Simulation summary

gas-phase dissociative electron attachment e⁻ + PMe2(SMe) → PMe(SMe) + CH3⁻
functional: r²SCAN-D4//ωB97X-D3(BJ)
remark: not checked against measurements
thermochemical threshold energy at 0 K: 2.72 eV

slab model of the orthorhombic Pca21 ZrO₂ (001) surface (free-standing, 6 cation layers), polar c direction, ε∥ = -1.5% (biaxial), each 26 Å² cell carrying 1 extra OH⁻ on its positive surface and 1 extra H⁺ on its negative surface
functional: r²SCAN on r²SCAN+rVV10 geometries
remark: not checked against measurements
surface energy (mean of both faces, relative to the equally strained crystal and free H2O at 0 K): 1.24 J/m²
energy relative to the bulk monoclinic (P21/c) phase without strain and free H2O at 0 K: 412.0 meV per cation
energy of the equally strained crystal that it was cut from relative to the bulk monoclinic (P21/c) phase without strain: 79.1 meV per cation

Si₂CN₄ (Aea2), In on the Si site (In_Si)
functional: r²SCAN with HSE06 band edges
remark: the carriers may be the host's own; a charge may not be stable; a further charge may be stable; this method missed its lab check
lowest stable charge: -3 e

otherwise H-covered 4H-SiC(0001) with bilayer steps, reaction SiH2(g) → SiH2* (addition to dangling bonds; the Si atom bridges the two sites) at an atom of a step's edge and the lower terrace's nearest (bare C and bare Si), 2.62 nm² cell
functional: r²SCAN+rVV10
remark: a structure isn't fully relaxed
zero-point correction to the reaction energy (from the separated reactants to the product): 0.21 eV

amorphous HfO₂ with 6.7 OH per 100 Å² of surface, reaction O-H* + Hf(NMe2)4 → O-Hf(NMe2)3* + HNMe2 (Hf(NMe2)4 = tetrakis(dimethylamido)hafnium) at a full inhibitor layer of methoxytrimethylsilane (bound by SiMe3(OMe) + H* → SiC3H9* + CH4O; 2.5 per nm²), slab cell with a surface area of 1.19 nm²
functional: HSE06-D3(BJ)//r²SCAN+rVV10
remark: not checked against measurements; a surface atom is drawn up, over an unknown barrier; one patch of a glass that a learned potential made; the top may be a constrained point on the way into the layer
transition-state energy (relative to the separated reactants): 0.68 eV
activation barrier (from the adsorbed state): 1.70 eV
shift of the transition-state energy by the inhibitor (inhibited less uninhibited surface, each at its best site): 2.73 eV

diamond cubic Si (Fd-3m), Au on Si's site next to interstitial F, charge -1, spin 1/2, about Cs symmetry, nucleus: Si with 4 Si at 2.36 Å, 3.8 Å from the atom with the most spin, mean of 2 alike
functional: PBEsol on HSE06 geometries
remark: a mean over unlike nuclei or directions; sensitive to the k-mesh
net spin on the atom (in its Voronoi cell): 0.016 electrons

amorphous WO₃ slab with a surface OH density of 4.1 per nm², modeling the native oxide on tungsten, reaction O-[C3H9Si]* + HfCl4 → O-HfCl3* + [C3H9Si]Cl at a full inhibitor layer of (dimethylamino)trimethylsilane (bound by SiMe3(NMe2) + H* → SiC3H9* + C2H7N; 2.7 per nm²), less one molecule per cell,, slab cell with a surface area of 1.46 nm²
functional: r²SCAN+rVV10
remark: one patch of a glass that a learned potential made
Bader charge of the reacting O atom at the transition state: -1.14 e
Bader charge of the reacting Si atom at the transition state: 2.84 e
Bader charge of the reacting Hf atom at the transition state: 2.52 e
Bader charge of the reacting Cl atom at the transition state: -0.65 e

Heusler CuAuZn₂, relaxed using the r2SCAN functional
functional: hybrid DFT (HSE06)
remark: the lattice has imaginary phonons at 295 K in one or more functionals
product ρλ of resistivity and mean free path (constant mean free path): 8.05 ×10⁻¹⁶ Ω m²

pair of neutral La and Tl atoms in vacuum, lowest-energy state found, zero impact parameter, as a function of c.m. collision energy
functional: scalar-relativistic MP2
remark: not checked against measurements; less sure, as one determinant describes the pair poorly
distance of closest approach (at 1000 eV): 0.789 Å

aqueous conversion of [Bi(C6H5O7)(H2O)4] (distorted capped trigonal prismatic, singlet, ligand bound by 1 alcohol O and 2 carboxyl O, protonated at carboxyl O) to [Bi(C6H5O7)(H2O)3] (octahedral, singlet, ligand bound by 1 alcohol O and 2 carboxyl O, protonated at carboxyl O), balanced by liquid water; ligand, in any protonation state: citrate
functional: r²SCAN-D4/SMD//B3LYP-D4 with no outer waters
remark: not checked against measurements
standard Gibbs energy change at 25 °C: -3.2 kJ/mol

the reaction MoO2I* → MoO2* + I* on Mo(110)
functional: rev-vdW-DF2
remark: this method puts whole depositions too far uphill; a bond is so stretched that an adsorbate may be little more than its pieces
reaction energy (each species adsorbed separately): -0.18 eV

SiH₂I adsorbed on the Co/Si-terminated CoSi(100) surface
functional: r²SCAN+rVV10//rev-vdW-DF2
remark: the same calculation in rev-vdW-DF2 missed its lab check; the slab's lower magnetic state isn't used
formation energy (against SiH4(g), HI(g) and H2(g)): -3.03 eV

bimolecular surface reaction of RhF₆ and BH₂ adsorbates to RhF₅ and BH₂F adsorbates on the (111) face of rhodium
functional: RPBE//rev-vdW-DF2
remark: further bonds break past the saddle
activation barrier from the separately adsorbed reactants: 0.45 eV

amorphous mixed oxide of indium, gallium and zinc in the atomic proportions 1:4:1, Ga atom (bonded to 5 O at 1.85 to 2.08 Å), no defects, quench #1
functional: DFT (r2SCAN)
remark: such values missed their lab check; a learned potential made the glass
quadrupole coupling C_Q of ⁷¹Ga: -12.7 MHz
field-gradient asymmetry η: 0.57

Ni₃Si (Pm-3m), N interstitial (Nᵢ), NH₃ and H₂ partial pressures of 1 bar each, compound formation neglected
functional: r²SCAN+rVV10 on rescaled r²SCAN geometries
remark: not checked against measurements
log10 of the solubility in N atoms per host atom (100 °C): -34.6
log10 of the solubility in N atoms per host atom (400 °C): -19.0
log10 of the solubility in N atoms per host atom (800 °C): -11.6

BNB adsorbed on the Ir(111) surface
functional: RPBE//rev-vdW-DF2
remark: the same calculation in rev-vdW-DF2 missed its lab check
formation energy (against BH3(g), NH3(g) and H2(g)): -2.09 eV